1. HfO2 in Pca21, orthorhombic, La-Mg pair (La(Hf)–Mg(Hf)), defect charge 0, electron spin 1/2, point symmetry ~C1: DD-PBE0 on HSE06 geometries (remark: the electron may be partly the host's own) net spin on all the Hf atoms -0.03 electrons, net spin on all the La atoms 0.00 electrons, net spin on all the Mg atoms 0.00 electrons, net spin on all the O atoms 1.03 electrons